Computed values

crystal, symmetry, system, method, remark, result
niobium, Im3̄m, vacancy-trapped chlorine, RPBE on rescaled r²SCAN geometries, not checked against measurements, log₁₀ cv for 50% Cl trapping at 100 °C (cv in vacancies per host atom) -37.1; log₁₀ cv for 50% Cl trapping at 400 °C (cv in vacancies per host atom) -21.0; log₁₀ cv for 50% Cl trapping at 800 °C (cv in vacancies per host atom) -13.6
SiO2 on the polar faces of Al0.25Ga0.75N, -, "N dangling bond (backed by two Ga and one Al) with O in place of the N (charge 0; 1.1 Å into the Al0.25Ga0.75N from the interface at the N face (000-1) of Al0.25Ga0.75N; nearest its centre are O at 0.0 Å, Al at 1.8 Å and Ga at 1.9 Å) in a stack", PBEsol on HSE06 geometries, atoms' shifts narrowly missed their lab check; one small model of the interface, "defect-induced initial-state ΔEB(O 1s) for one atom at a distance of 3.1 Å from the defect center -0.15 eV; initial-state contribution to the defect-induced N 1s binding-energy shift ΔEB, averaged over 4 atoms at a distance of 3.2 Å from the defect center 0.11 eV; defect-induced initial-state ΔEB(O 1s) for one atom at a distance of 3.4 Å from the defect center -0.09 eV"